With DFT-r2SCAN, we obtain for one Cl atom captured by the O monovacancy in RuO<sub>2</sub> (ruthenia) [P4<sub>2</sub>/mnm, tetragonal] (3 Ru and 5 O around the chlorine atom) (remark: run without spin, though r2SCAN would give the crystal moments; rough, from a coarse k-mesh) a relaxation volume of 10.0 Å³. Calculations on a surface Co atom (bonded to 9 Co, and to I of the adsorbate; level with the adsorbate-free surface's top heavy atom; one of 7 alike) beside intact adsorbed HfI4 on adsorbate-free Co(0001) (adsorbed at an areal density of 1.19/nm²) with PBEsol ΔSCF on r²SCAN+rVV10 geometries (remark: its lab check passed, but had no case like this; about the mean of a spin-split line) yield a core-level Co 2p3/2 binding-energy shift (relative to the substrate's own line) of -0.22 eV. Calculations on an O atom (bonded to 4 Zn at 1.92 to 1.98 Å) in amorphous ternary oxide containing indium and zinc in a mole ratio of 1 to 2 (quenched structure 3, no defects) with LAK on r²SCAN geometries (remark: such values missed their lab check; a learned potential made the glass) yield a quadrupole coupling C_Q of ¹⁷O of -3.22 MHz. Calculations on the gas-phase abstraction by Cl from Cu(N,N'-dimethylacetamidinate), giving Cu(CH<sub>3</sub>NC(CH<sub>3</sub>)NCH<sub>2</sub>) + HCl (Me-amd: N,N'-dimethylacetamidinate) with PW6B95-D3(BJ)//ωB97X-D3(BJ) (remark: the same calculation in ωB97M-V missed its lab check on activation energies; the saddle lies below the separated products) yield an activation enthalpy at 298 K (from separated reactants, doublet path) of -141.8 kJ/mol.